{"compound": "shorted FeCAP made of (111)-oriented Pca21 ZrO2 and Ru(0001) electrodes", "system": "6 cation planes thick, hcp Ru strained to fit the film, abrupt single-domain model, polarization counted from cubic fluorite, with 1/2 O added for each outermost cation at its top interface", "method": "LDA on r2SCAN+rVV10 geometries", "remark": "not checked against measurements; such voltages were far off in lab checks, mostly with the wrong sign", "built-in voltage (ΦBn,top − ΦBn,bottom)/q at D = 0 [V]": 0.30}